GGA-PBEsol gives a (110)-oriented MnPd2In surface (space group Fm-3m) (8.9 Å thin film) a WF of 4.58 eV.